| Crystal | Space group | System | Functional | Remark | Result |
|---|---|---|---|---|---|
| Ti<sub>3</sub>Cr<sub>2</sub>N<sub>5</sub> | R-3m | - | GGA-PBEsol | not the ground state | density of states within about 0.4 eV of the Fermi energy 0.508 states/eV per atom; DOS spin polarization near E<sub>F</sub> 20.77 %; maximum atom-resolved spin moment 2.378 Bohr magnetons |
| TiS2 | P-3m1 | neutral Ti vacancy, 27-atom cell | GFN1-xTB (tight binding) | doubtful: it relaxed to a cell whose proportions differ from the given one's by over 8% | density of states within about 0.4 eV of the Fermi energy 0.641 states/eV per atom |
| TaNb2Co8Ni | Pmm2 | - | LDA | doubtful | density of states within about 0.4 eV of the Fermi energy 1.073 states/eV per atom; DOS spin polarization near E<sub>F</sub> -5.07 % |
| AuBe5-type ZrNi5 | F-43m | Nb substituting for Zr, 1 in 4 | r²SCAN | doubtful | density of states within about 0.4 eV of the Fermi energy 0.868 states/eV per atom; DOS spin polarization near E<sub>F</sub> -42.57 %; net spin magnetic moment per cell 5.386 Bohr magnetons |
| WHfS<sub>2</sub>Se<sub>2</sub> | P3m1 | Bi-on-Hf substitution (Bi<sub>Hf</sub>), 1 in 4 | LDA | - | density of states within about 0.4 eV of the Fermi energy 0.228 states/eV per atom |
| Y3Pd4 | R-3 | - | r²SCAN | - | density of states within about 0.4 eV of the Fermi energy 0.489 states/eV per atom |
| ThGeSe | I4/mmm | Cl-on-Se substitution (Cl<sub>Se</sub>), 25% Cl | SCAN | - | density of states within about 0.4 eV of the Fermi energy 0.261 states/eV per atom |
| TaWTe<sub>4</sub> | P-6m2 | Br-on-Te substitution (Br<sub>Te</sub>) (next to 3 W), under -3% of biaxial strain in the (0001) plane, 6.25% Br | revPBE | doubtful: the cells may differ in a second way, such as a distortion that only some of them made, so their differences needn't come from the stated change | density of states within about 0.4 eV of the Fermi energy 0.506 states/eV per atom |
| rock-salt ScN | Fm-3m | neutral N interstitial, 32-atom cell | GGA-PBE | doubtful | density of states within about 0.4 eV of the Fermi energy 0.140 states/eV per atom |
| Sr4Bi3 | I-43d | neutral Bi interstitial, 28-atom cell | GGA-PBEsol | - | density of states within about 0.4 eV of the Fermi energy 0.298 states/eV per atom |
| MgScB<sub>4</sub> | Immm | - | r²SCAN | - | density of states within about 0.4 eV of the Fermi energy 0.174 states/eV per atom |
| Pd<sub>5</sub>CdAs | P4/mmm | Zn-on-Pd substitution (Zn<sub>Pd</sub>) (12-fold site), 20% Zn | r²SCAN | - | density of states within about 0.4 eV of the Fermi energy 0.334 states/eV per atom |
| YCI | - | Cl substituting for C in a sheet, 25% Cl | GGA-PBEsol | - | density of states within about 0.4 eV of the Fermi energy 0.275 states/eV per atom |
| HfTiN | Cmmm | neutral native N interstitial (N<sub>i</sub>), 24-atom cell | GGA-PBE | - | density of states within about 0.4 eV of the Fermi energy 0.462 states/eV per atom |
| SnGeSi | P-3m1 | P-on-Si substitution (P<sub>Si</sub>), 12.5% P | LDA | - | density of states within about 0.4 eV of the Fermi energy 0.136 states/eV per atom |
| Fe<sub>3</sub>Ni | Fm-3m | - | GGA-PBEsol | - | density of states within about 0.4 eV of the Fermi energy 1.113 states/eV per atom; DOS spin polarization near E<sub>F</sub> -47.19 %; Voigt–Reuss–Hill shear modulus 82.15 GPa; Hill-averaged Young's modulus 217.6 GPa; maximum atom-resolved spin moment 2.633 Bohr magnetons; Hill-averaged Poisson ratio 0.324 |
| Ru2TaNbO8 | Immm | - | GGA-PBEsol | - | density of states within about 0.4 eV of the Fermi energy 0.645 states/eV per atom; E<sub>mix</sub> (ref. RuNbO<sub>4</sub> and RuTaO<sub>4</sub>, both Cmmm) -0.389 meV per atom |
| Sr<sub>8</sub>GaHg<sub>7</sub> | Fd-3m | far pair | r²SCAN | - | density of states within about 0.4 eV of the Fermi energy 0.626 states/eV per atom; pair interaction energy (negative = attractive) 0.003 eV |
| Hf<sub>5</sub>CN<sub>4</sub> | I4/m | - | LDA | - | density of states within about 0.4 eV of the Fermi energy 0.266 states/eV per atom |
| NbWS<sub>2</sub>Se<sub>2</sub> | P-6m2 | Sb-on-Se substitution (Sb<sub>Se</sub>), 1 in 8 | vdW-DF | doubtful | density of states within about 0.4 eV of the Fermi energy 0.524 states/eV per atom |
| TiTaAl<sub>4</sub> | Amm2 | Ge-on-Al substitution (Ge<sub>Al</sub>) (site 3 of 4), 1 in 24 | RPBE | - | density of states within about 0.4 eV of the Fermi energy 0.454 states/eV per atom |
| PbSiGe<sub>2</sub> | Pmm2 | - | GGA-PBE | - | density of states within about 0.4 eV of the Fermi energy 0.123 states/eV per atom |
| HfSeTe | Cm | - | PBE+D3(BJ) | - | density of states within about 0.4 eV of the Fermi energy 0.219 states/eV per atom |
| SnHfNb<sub>2</sub>S<sub>8</sub> | P3m1 | neutral S vacancy (V<sub>S</sub>) (site 2 of 8), 48-atom cell | r²SCAN+D3(BJ) | - | density of states within about 0.4 eV of the Fermi energy 0.412 states/eV per atom |
| Ga<sub>4</sub>Al<sub>3</sub>BN<sub>4</sub>As<sub>4</sub> | P3m1 | - | GGA-PBEsol | - | density of states within about 0.4 eV of the Fermi energy 0.124 states/eV per atom |
| FeNi2Ge | P4/mmm | Bi substituting for Ge, 25% Bi | GGA-PBE | not the ground state | density of states within about 0.4 eV of the Fermi energy 0.890 states/eV per atom; DOS spin polarization near E<sub>F</sub> -44.24 %; net spin magnetic moment per cell 9.232 Bohr magnetons; maximum atom-resolved spin moment 2.115 Bohr magnetons |
| ordered SnS<sub>1.25</sub>Te<sub>0.75</sub> | - | isolated sheet | GGA-PBE | - | density of states within about 0.4 eV of the Fermi energy 0.194 states/eV per atom |
| YSc<sub>3</sub>In<sub>2</sub>P<sub>6</sub> | C2/m | - | LAK | - | density of states within about 0.4 eV of the Fermi energy 0.085 states/eV per atom |
| Fe<sub>3</sub>NiB<sub>2</sub> | Cmcm | - | GGA-PBEsol | - | density of states within about 0.4 eV of the Fermi energy 0.828 states/eV per atom; DOS spin polarization near E<sub>F</sub> -17.36 %; maximum atom-resolved spin moment 1.808 Bohr magnetons |
| cubic ReO3 | Pm-3m | V substituting for Re, 1 in 8 | GGA-PBE | doubtful: the k-mesh, or the interpolation on it, may be too coarse | density of states within about 0.4 eV of the Fermi energy 0.220 states/eV per atom |
| Ru<sub>2</sub>NiAl<sub>3</sub> | Cmmm | Au-on-Ru substitution (Au<sub>Ru</sub>), under +0.75% of biaxial strain in the (001) plane, 25% Au | GGA-PBEsol | - | density of states within about 0.4 eV of the Fermi energy 0.352 states/eV per atom |
| MnTiP<sub>2</sub> | P-3m1 | - | r²SCAN | - | density of states within about 0.4 eV of the Fermi energy 0.464 states/eV per atom; DOS spin polarization near E<sub>F</sub> 4.47 %; maximum atom-resolved spin moment 3.540 Bohr magnetons |